{"formula": "LiI", "sg": "Fm-3m", "expt.": "zone-centre TO phonon 144 cm⁻¹ (NaCl structure)", "xc": "PBE0", "zone-center transverse-optic mode frequency ω_TO [cm^-1]": 118}